HSE06 run on Ag2SiSe3 (space group P2_1/c) finished: calculated largest Eg near the Fermi energy = 1.719 eV, calculated energy gap between occupied and unoccupied states = 1.719 eV